With r²SCAN, we obtain for MgTiN2 in I-42d (remark: doubtful) a direction-averaged hole mass mh (harmonic mean) of 2.094 m0.

Calculations on Pb3Cd2Se5 in R-3m (+2% uniaxial strain along [11-20], other dimensions held) with GGA-PBEsol (remark: doubtful: the gap is so narrow that the bands may be inverted) yield a direction-averaged hole mass mh (harmonic mean) of 0.224 m0.

Calculations on SnClI in Pnma with LDA (VWN) (remark: doubtful) yield a direction-averaged hole mass mh (harmonic mean) of 0.619 m0.

With r²SCAN, we obtain for Ga7N2P5 in I-4m2 (+2.25% uniaxial strain along [001], other dimensions held) a direction-averaged hole mass mh (harmonic mean) of 0.206 m0, an E(ε) − E(0) of 4.347 meV atom⁻¹ and a uniaxial stress (+ tensile, − compressive) of 3.515 GPa.

With r²SCAN, we obtain for Sc2Y2GaN5 in R-3m a direction-averaged hole mass mh (harmonic mean) of 0.564 m0, an arithmetic mean of the Voigt and Reuss shear moduli of 97.02 GPa, a Young's modulus (Voigt–Reuss–Hill average) of 249.0 GPa, a single-crystal elastic constant C11 of 342.2 GPa and a single-crystal elastic constant C12 of 137.1 GPa.

Calculations on Pb2Lu2O5 in P4/mmm with r²SCAN yield a direction-averaged hole mass mh (harmonic mean) of 0.679 m0.

With MGGAC, we obtain for CO2 in P42/mnm (remark: doubtful) a direction-averaged hole mass mh (harmonic mean) of 3.135 m0.

With r²SCAN, we obtain for B-diniobium pentoxide in C2/c a direction-averaged hole mass mh (harmonic mean) of 3.266 m0.

Calculations on Zn3P2O8 in P-1 with GGA-PBEsol yield a direction-averaged hole mass mh (harmonic mean) of 1.729 m0.

Calculations on Xe in Fm-3m with rVV10 (remark: doubtful) yield a direction-averaged hole mass mh (harmonic mean) of 1.157 m0.

Calculations on Ga2Se2Te in I41md (+0.75% biaxial strain in the (001) plane) with r²SCAN+D3(BJ) (remark: doubtful) yield a direction-averaged hole mass mh (harmonic mean) of 0.524 m0.

With TASK, we obtain for CsMg3ZnPAs2 in Pmm2 a direction-averaged hole mass mh (harmonic mean) of 0.588 m0.

Calculations on C8H16N2O8S2 in P-1 (-1.5% uniaxial strain along [001]) with rVV10 (remark: doubtful: the cell isn't fully relaxed) yield a direction-averaged hole mass mh (harmonic mean) of 7.945 m0, an E(ε) − E(0) of 0.114 meV atom⁻¹ and a uniaxial stress (+ tensile, − compressive) of -0.215 GPa.

With rev-vdW-DF2, we obtain for Ga3AlTeSe3 in P3m1 (at 2 GPa) a direction-averaged hole mass mh (harmonic mean) of 0.156 m0.

With revTPSS, we obtain for ordered In0.8Al0.2P0.6As0.4 in Imm2 a direction-averaged hole mass mh (harmonic mean) of 0.334 m0 and a median optical transition energy E_med of 3.968 eV.

With HSE03, we obtain for C10H7F2N3O in P-1 (at 1.5 GPa) (remark: doubtful) a direction-averaged hole mass mh (harmonic mean) of 1.971 m0.

With HSE06, we obtain for cubic perovskite cesium trifluorozincate (remark: doubtful) a direction-averaged hole mass mh (harmonic mean) of 1.357 m0.

With vdW-DF-cx, we obtain for InAsO4 in P21/c a direction-averaged hole mass mh (harmonic mean) of 1.692 m0.

Calculations on HfO2 in Pmn21 (+2.25% shear strain between [100] and [010]) with r²SCAN (remark: doubtful) yield a direction-averaged hole mass mh (harmonic mean) of 3.226 m0.

With TASK, we obtain for Al2MoO6 in P-31m a direction-averaged hole mass mh (harmonic mean) of 0.797 m0.

With r²SCAN+rVV10, we obtain for C20H10N4O2 in P-1 (at 1 GPa) a direction-averaged hole mass mh (harmonic mean) of 2.715 m0.

With r²SCAN+D3(BJ), we obtain for carbon ditelluride (CTe2) in Pbcn (+1.6% biaxial strain in the (001) plane, other dimensions held) a direction-averaged hole mass mh (harmonic mean) of 0.526 m0, an E(ε) − E(0) of 0.868 meV atom⁻¹ and a ⟨σ∥⟩ (tension positive) of 0.240 GPa.

Calculations on InGeTe3 in R-3 with r²SCAN (remark: doubtful) yield a direction-averaged hole mass mh (harmonic mean) of 0.350 m0.

Calculations on SrHfSb2O8 in P-3 (on the lattice of SrHfP2O8) with GGA-PBEsol (remark: doubtful) yield a direction-averaged hole mass mh (harmonic mean) of 2.005 m0.